First-principles data

- Sr2AlGeAs in P2_1/m: MACE-MPA-0 (machine-learned potential) B0 33 GPa
- Ti2TaNbC4 in I4/mmm, P substituting for C (next to 2 Nb, 2 Ta and 2 Ti), 1 in 16: PET-OMat-S (machine-learned potential) substitution energy E_sub 1.70 eV